First-principles data

With r2SCAN meta-GGA, we obtain for YMg5Rh6 (Cmmm) a nearest-neighbour Mg–Rh distance of 2.67 Å and a nearest-neighbour Y–Rh distance of 2.77 Å. With r2SCAN meta-GGA, we obtain for Cu3Zr (Fm-3m) a CIELAB lightness of 69, a CIELAB a* (+ red, − green) of 12, a yellowness (b*) of -10 and a chroma in the CIE L*a*b* colour space of 16. With r2SCAN+U, we obtain for SrFe2S4O12 (P2/m) a largest spin magnetic moment in an atom-centered sphere of 4.02 μB. Calculations on InYLa2 (P4/mmm) with r2SCAN meta-GGA yield a La 5d orbital occupancy per atom of 2.4, an occupied La 5d band center relative to the Fermi level of -1.09 eV, a La 4f orbital occupancy per atom of 0.1, an occupied La 4f band center relative to the Fermi level of -0.68 eV, an Y 4d orbital occupancy per atom of 1.8 and an occupied Y 4d band center relative to the Fermi level of -0.97 eV. Calculations on Cs3Nd2ErSe6 (C2/m) with HSE06 hybrid DFT (remark: 4f levels left out) yield a computed Eg^dir of 2.96 eV. With r2SCAN meta-GGA, we obtain for IrBe2 (Cmcm) an Ir 5d orbital occupancy per atom of 8.0 and an occupied Ir 5d band center relative to the Fermi level of -3.28 eV. With r2SCAN+rVV10, we obtain for C12H12IN3O (P-1) an electron DOS mass mde of 5.2 m_e, a Nc at 300 K of 3e+20 cm^-3, a gap to the next-higher conduction band of 0.02 eV, an effective mass (holes) of 3.9 m_e, a density of states effective mass of holes of 4.6 m_e and a 300 K effective density of valence-band states NV of 2.5e+20 cm^-3. Calculations on Ba2Au4Zn3Ge (P-4m2) with r2SCAN meta-GGA yield a DOS(EF) of 0.35 per eV per atom.